Calculated properties

Formula	Space group	Case	Method	Remark	γ_surf [J m⁻²]
IrNiGeSi	Pmn2₁	(100) surface, 3.5 Å thick film	DFT-PBE	-	1.3
MgAg	R-3m	(10-10) surface, 5.2 Å film	DFT-PBE	doubtful: it includes the strain energy of another functional's geometry	0.7